{"compound": "amorphous In-Ga-Zn oxide (In:Ga:Zn = 1:2:1)", "system": "H atom (neighbours In at 1.88 Å (which has 5 O), In at 2.05 Å (5 O); nearest O at 2.62 and 2.73 Å) at an O vacancy holding one H (charge -1; as H on metal; the missing O was bonded to 2 In and 1 Ga; nearest metals Ga at 1.6 Å, In at 1.9 Å, In at 2.3 Å, In at 3.2 Å and Zn at 3.3 Å)", "method": "LAK on r2SCAN geometries", "remark": "such values missed their lab check, which had only other elements; a learned potential made the glass; metals trap two of the electrons, and in HSE06 such forms are almost never as stable as charge +1; the sign means little, as η is near 1", "quadrupole coupling C_Q of ²H [MHz]": -0.030, "field-gradient asymmetry η": 0.99}
{"compound": "gas-phase reaction PtBr2 → PtBr + Br", "method": "ωB97M-V//PBE0-D3(BJ)", "remark": "not checked against measurements; spin-orbit coupling is treated only roughly; the program warned about an electronic state", "bond dissociation enthalpy at 298 K [kJ/mol]": 264.6, "Gibbs energy of reaction at 298 K and 1 bar [kJ/mol]": 223, "Gibbs energy of reaction at 500 K and 1 bar [kJ/mol]": 194, "Gibbs energy of reaction at 700 K and 1 bar [kJ/mol]": 164}
{"compound": "the aqueous cleavage of the Ge-Ge bond of GeH2F-GeH3 (a cluster model of germanium) by water", "system": "3 further explicit waters, in pure water, associative path", "method": "ωB97M-V/SMD//B3LYP-D4", "remark": "this method missed its lab check; ωB97M-V's barriers for Ge and SiGe are far above those from measured etch rates", "gas-phase electronic part of the Gibbs energy barrier at 25 °C [kJ/mol]": 147.1, "continuum solvation part of the Gibbs energy barrier at 25 °C [kJ/mol]": -40.7, "zero-point part of the Gibbs energy barrier at 25 °C [kJ/mol]": -0.2, "thermal enthalpy part of the Gibbs energy barrier at 25 °C [kJ/mol]": -0.8, "entropic (-TΔS) part of the Gibbs energy barrier at 25 °C [kJ/mol]": 44.5}
{"compound": "wurtzite GaN", "space_group": "P63mc", "system": "N on Ga's site, charge +1, C3v symmetry, local vibrational mode: the highest of 5, 2-fold degenerate", "method": "PBEsol at r2SCAN's lattice", "remark": "may lie within the host's longitudinal optical band", "harmonic wavenumber [cm-1]": 790}
{"compound": "OSG network (SiCOH) of composition Si22C22O33H66 with as many CH3 groups as silicon atoms", "system": "reaction Si-O + NH3 → Si-NH2 + H-O of one molecule with one Si-O bond, at one 1.63 Å bond picked for a low transition state, with the attacked Si bonded to 3 O and 1 C, and the leaving O to 2 Si at an angle of 140° to the bond", "method": "r2SCAN+rVV10", "remark": "this method missed its lab check on reaction energies; the glass is a bond-switching model", "free energy of reaction (each gas at 1 bar, 25 °C) [eV]": 0.80, "free energy of reaction (each gas at 1 bar, 400 °C) [eV]": 1.40, "free energy of reaction (each gas at 1 bar, 900 °C) [eV]": 2.16}
{"compound": "the gas-phase dissociation CFBrI2 → CFBrI + I", "method": "CCSD(T)//ωB97X-D3(BJ)", "remark": "not checked against measurements", "bond dissociation energy at 0 K [eV]": 1.82}
{"compound": "the reaction Ir(CH2CHCH2)3(g) + 3/2 H2(g) → Ir(s) + 9/2 C2H4(g)", "method": "CCSD(T) with measured sublimation enthalpies", "reaction enthalpy at 298 K [eV]": 0.03}
{"compound": "periodic bulk crystal of LaCl3", "space_group": "P63/m", "system": "etch reaction LaCl3(s) + HI(g) → LaCl2I(g) + HCl(g)", "method": "ωB97M-V//r2SCAN+rVV10", "remark": "only r2SCAN+rVV10 has a lab check's verdict", "overall reaction energy per atom removed [eV]": 3.82}
{"compound": "low-density a-InGaZnO4 (ρ = 5.24 g/cm³)", "system": "In atom (bonded to 5 O; 3.77 Å from the defect) at interstitial H (charge -1; as H on metal; nearest metals In at 1.8 Å, In at 1.9 Å, Zn at 2.8 Å, Zn at 3.0 Å and Zn at 3.3 Å)", "method": "LAK on r2SCAN geometries", "remark": "such values missed their lab check, which had only other elements; a learned potential made the glass; usually not the lowest form at this charge; includes a lasting rearrangement of the glass", "quadrupole coupling C_Q of ¹¹⁵In [MHz]": 257}
{"compound": "free-standing rock-salt (Fm-3m) MgO(110) slab with 12 cation layers", "system": "bare", "method": "r2SCAN+rVV10", "remark": "not checked against measurements", "spacing between cation layers 1 and 2 (counted from the surface, mean of both faces) [Å]": 1.283, "spacing between cation layers 2 and 3 (counted from the surface, mean of both faces) [Å]": 1.576, "spacing between cation layers 3 and 4 (counted from the surface, mean of both faces) [Å]": 1.446, "spacing between cation layers 4 and 5 (counted from the surface, mean of both faces) [Å]": 1.495, "spacing between cation layers 5 and 6 (counted from the surface, mean of both faces) [Å]": 1.474, "spacing between cation layers 6 and 7 (counted from the surface, mean of both faces) [Å]": 1.485}
{"compound": "the gas-phase dissociative electron attachment e⁻ + SnBrI → SnBr⁻ + I", "method": "CCSD(T)//ωB97X-D3(BJ)", "remark": "not checked against measurements", "thermochemical threshold energy at 0 K [eV]": 1.18}
{"compound": "gaseous CoCl2(AsH3)", "system": "name: (arsine)dichlorocobalt", "method": "ωB97M-V without VV10//ωB97X-D3(BJ)", "dipole moment [D]": 4.89}
{"compound": "gas-phase abstraction Ru(C6H6)(chd) + Cl → Ru(cyclo[CH2CHCHCHCHCH])(C6H6) + HCl", "system": "chd: 1,3-cyclohexadiene", "method": "ωB97X-D3(BJ)", "reaction entropy at 298 K and 1 bar [J/(mol K)]": 28.2, "zero-point contribution to the reaction enthalpy [kJ/mol]": -18.5}
{"compound": "In-Ga-Zn oxide (amorphous, 3:1:2 metal atomic ratio)", "system": "In atom (bonded to 5 O; 4.00 Å from the defect) at an O vacancy (charge 0; the missing O was bonded to 2 In and 1 Ga; nearest metals In at 1.7 Å, In at 1.9 Å, Ga at 2.3 Å, In at 3.3 Å and In at 3.7 Å)", "method": "r2SCAN meta-GGA", "remark": "such values missed their lab check, which had only other elements; a learned potential made the glass; it may ionize in a larger cell", "quadrupole coupling C_Q of ¹¹⁵In [MHz]": -205, "field-gradient asymmetry η": 0.60}
{"compound": "gas-phase reaction GaCl2(OAc) → GaCl2 + OAc", "method": "ωB97M(2)//PBE0-D3(BJ)", "remark": "not checked against measurements", "bond dissociation enthalpy at 298 K [kJ/mol]": 453.7}
{"compound": "MoSi2", "space_group": "I4/mmm", "system": "C11b structure, under a constant hydrostatic pressure of 4 GPa, in shear on (110) along [1-11], other stresses relaxed, stress and strain counted from the hydrostatic state", "method": "RPBE", "remark": "not checked against measurements", "ideal shear strength (first peak of the true stress) [GPa]": 28.8, "engineering shear strain at the peak stress [%]": 24.5}
{"compound": "clean (0001) surface of ruthenium", "system": "C atom (bonded to 2 N, and to 3 Ru of the surface) of intact adsorbed 1,3-dimethylimidazol-2-ylidene, coverage 0.99 per nm²", "method": "r2SCAN ΔSCF on r2SCAN+rVV10 geometries", "remark": "not checked against measurements", "core-level C 1s binding-energy shift (relative to C bonded to 2 N in gaseous IMe, after adding the adsorbate-free surface's work function) [eV]": 0.23, "initial-state part of the C 1s shift (relative to C bonded to 2 N in gaseous IMe, after adding the adsorbate-free surface's work function) [eV]": 3.72, "final-state (screening) part of the C 1s shift (relative to C bonded to 2 N in gaseous IMe, after adding the adsorbate-free surface's work function) [eV]": -3.49}
{"compound": "pristine α-Al2O3(0001)", "system": "C atom (in C8H24N4Ta; bonded to 3 H and N; one of 8 alike) of reacted Ta(NMe2)5 (split into C8H24N4Ta (on Al and O) and C2H6N (on Al)), coverage 0.73 per nm²", "method": "HSE06 ΔSCF on r2SCAN+rVV10 geometries", "remark": "not checked against measurements; other products may be lower", "core-level C 1s binding-energy shift (relative to C bonded to 3 H and N in gaseous Ta(NMe2)5) [eV]": 0.36}
{"compound": "gas-phase reaction CoCl2(tmeda) + HF → CoFCl(tmeda) + HCl", "system": "tmeda: tetramethylethylenediamine", "method": "transition-state theory on r2SCAN-D4//PBE0-D3(BJ)", "remark": "not checked against measurements; the saddle lies below the separated products; the barrier from the reactants' complex may be much higher", "log10 of the rate per molecule in s⁻¹ under 100 Pa of the co-reactant (200 °C)": 1.8, "log10 of the rate per molecule in s⁻¹ under 100 Pa of the co-reactant (300 °C)": 1.9, "log10 of the rate per molecule in s⁻¹ under 100 Pa of the co-reactant (400 °C)": 1.9}
{"compound": "amorphous oxide of In and Zn in the atomic ratio 1:5", "system": "O atom (bonded to 4 Zn at 1.92 to 2.03 Å), defect-free, quenched sample 2", "method": "HSE06 on r2SCAN geometries", "remark": "such values missed their lab check; a learned potential made the glass", "quadrupole coupling C_Q of ¹⁷O [MHz]": -2.28}
{"compound": "Si–Xe pair (neutral atoms, isolated)", "system": "lowest electronic state found, relative to the separate atoms", "method": "scalar-relativistic Hartree-Fock", "remark": "not checked against measurements", "interaction energy (2 Å apart) [eV]": 4.777, "interaction energy (2.2 Å apart) [eV]": 2.457, "interaction energy (2.4 Å apart) [eV]": 1.298, "interaction energy (2.6 Å apart) [eV]": 0.701, "interaction energy (2.8 Å apart) [eV]": 0.384}
{"compound": "amorphous oxide of In and Ga in the atomic ratio 1:2", "system": "In atom (with a share of the trapped electrons; neighbours O at 2.10, 2.17, 2.18, 2.23 and 2.38 Å; nearest metal Ga at 3.06 Å; 2.55 Å from the defect) at interstitial H (charge -1; as a hydroxyl; nearest metals Ga at 2.5 Å, In at 2.6 Å, Ga at 2.7 Å, In at 2.7 Å and In at 3.5 Å)", "method": "r2SCAN meta-GGA", "remark": "a learned potential made the glass; metals trap two of the electrons, and in HSE06 such forms are almost never as stable as charge +1; includes a lasting rearrangement of the glass", "gain of s electrons in the atom's sphere (relative to the same atom without the defect)": 0.06}
{"compound": "one Cl atom replacing one O atom in amorphous In-Ga-Zn oxide (In:Ga:Zn atomic ratio 2:1:2)", "system": "mean over sites, Fermi level at the conduction band minimum, against ½Cl2 and ½O2", "method": "r2SCAN meta-GGA", "remark": "a learned potential made the glass; not checked against measurements; some of its traps are shallow in r2SCAN, and may ionise in a larger cell", "formation energy (charge -1) [eV]": 3.64}
{"compound": "regular Si-O bond near the interface of SiO2 on Si(001)", "system": "0.7 Å into the amorphous SiO2 from interface 1, total charge 0, reaction: among the atoms of Si-O + H2O, a step that breaks O-H and forms Si-O and O-H", "method": "r2SCAN+rVV10", "remark": "one path at one site in one model; the reactants have a lower arrangement; not checked against measurements", "reaction energy (final less initial state) [eV]": 0.76}
{"compound": "α-quartz SiO2", "space_group": "P3221", "system": "complex of a vacancy on the O sublattice and a vacancy on the O sublattice, charge -1, spin 1/2, about C2 symmetry, nucleus: O with 2 Si at 1.60 to 1.68 Å, 3.83 Å from the atom with the most spin, mean of 2 alike", "method": "r2SCAN on HSE06 geometries", "quadrupole coupling eQVzz/h of ¹⁷O [MHz]": -4.67, "net spin on the atom (in its Voronoi cell) [electrons]": 0.051}
{"compound": "V_O near the a-Al2O3/a-In3GaZn2O8 interface", "system": "0.4 Å into the amorphous Al2O3 from interface 2, total charge +1, reaction: H in the O vacancy → the vacancy + H on a nearby anion", "method": "HSE06 + transition-state theory with a kT/h prefactor", "remark": "one path at one site in one model; the products have a lower arrangement; not checked against measurements", "log10 of the zero-point-corrected reverse rate per second (at 125 °C)": 8.1, "log10 of the zero-point-corrected reverse rate per second (at 400 °C)": 10.3}
{"compound": "Ti-Al compound TiAl3", "space_group": "I4/mmm", "system": "substitutional Ni impurity at the Ti site, rich limits set by the pure elements or spontaneous vacancies, ignoring other compounds", "method": "optB86b-vdW on r2SCAN geometries", "remark": "not checked against measurements", "solution energy (Ti-rich, Ni from bulk Ni) [eV]": 1.22, "solution energy (Al-rich, Ni from bulk Ni) [eV]": -0.39}
{"compound": "zinc blende Ge0.5Si0.5", "system": "interstitial As atom", "method": "HSE06 hybrid DFT", "remark": "a lower state may be missing; this method missed its lab check", "transition level above valence band (+1/0) [eV]": 0.51, "transition level below conduction band (+1/0) [eV]": 0.58, "transition level above valence band (0/-1) [eV]": 0.77, "transition level below conduction band (0/-1) [eV]": 0.32}
{"compound": "aqueous conversion of [Sn(HO2)2(OH)2(H2O)2] (octahedral, singlet, ligand bound by 2 O, protonated at O ×2) to [Sn(HO2)2(OH)2(H2O)] (trigonal bipyramidal, singlet, ligand bound by 2 O, protonated at O ×2)", "system": "balanced by liquid water; ligand, in any protonation state: peroxide", "method": "r2SCAN-D4/SMD//B3LYP-D4 with no outer waters", "remark": "not checked against measurements", "standard Gibbs energy change at 25 °C [kJ/mol]": 17.8}
{"compound": "monoclinic (P21/c) HfO2 with Ba on 3.12% of the cation sites and Nb on 6.25% of the cation sites", "system": "stress-free, one quasi-random Hf29Nb2BaO64 cell", "method": "r2SCAN+rVV10", "monoclinic angle [degrees]": 98.9, "volume per cation site [Å³]": 34.51}
{"compound": "N–Ar pair (neutral atoms, isolated)", "system": "lowest electronic state found, spin-unrestricted", "method": "scalar-relativistic r2SCAN", "expectation value of S² (0.1 Å apart)": 0.75, "expectation value of S² (0.125 Å apart)": 0.75, "expectation value of S² (0.15 Å apart)": 0.75, "expectation value of S² (0.2 Å apart)": 0.75, "expectation value of S² (0.25 Å apart)": 0.75, "expectation value of S² (0.3 Å apart)": 0.75}
{"compound": "SiH2(NHtBu)2 adsorbed on Si(100)-(2×1), with one OH and one H on each dimer, and every OH on the same side of the row", "system": "coverage 0.42 per nm², intact", "method": "ωB97M-V//r2SCAN+rVV10", "remark": "not checked against measurements", "adsorption energy (negative if bound) [eV]": -0.96}